Simulation summary

Cr1 O12 Ta1 Ti4(100) [Cmmm, #65], slab: large; learned potential, on a structure that it relaxed and DFT didn't; adsorption energy of OH by a learned potential, on a structure that it relaxed and DFT didn't 0.82 eV
Ni3CoTe8 [P-3m1], (0001) surface, slab: large; learned potential, on a structure that it relaxed and DFT didn't; adsorption energy of OH by a learned potential, on a structure that it relaxed and DFT didn't 1.04 eV; adsorption energy of OOH by a learned potential, on a structure that it relaxed and DFT didn't 4.59 eV; adsorption energy of OH less that of OOH by a learned potential, on a structure that it relaxed and DFT didn't -3.55 eV